DFT results

Crystal & Space group & Functional & Result \\
\hline
ordered Sr$_{0.5}$Ca$_{0.5}$IBr & C2/m, monoclinic & r²SCAN+rVV10 & mean atomic volume 39 Å^3/atom \\
rhombohedral AlLi$_3$Cl$_6$ & No. 146 & r²SCAN+rVV10 & density 1.83 g/cm³; energy relative to competing phases 49 meV per atom; cohesion energy 3.62 eV atom⁻¹ \\
ThHfZr$_{2}$N$_{4}$ & R3m, rhombohedral & r²SCAN+rVV10 & total magnetic moment per atom 0.0 μB/atom \\
La$_{2}$MgZrO$_{6}$ & P2$_{1}$/c, monoclinic & PBEsol & high-frequency dielectric constant 4.88; frequency of the lowest Γ-point optical mode 86 cm-1; highest phonon frequency at Γ with the non-analytical term correction 739 cm-1; mean infrared-active phonon frequency 157 cm-1 \\